rhombohedral TcBaLi3N3 (R-3, #148) by r2SCAN meta-GGA → density of states effective mass for electrons 4.2 m₀, effective DOS N_c (T = 300 K) 2.1e+20 per cm³, CB1–CB2 separation 0.24 eV, effective mass of a hole (m*_h) 1.7 m₀, DOS effective mass m*_DOS (holes) 6.6 m₀, 300 K effective density of valence-band states N_V 4.2e+20 per cm³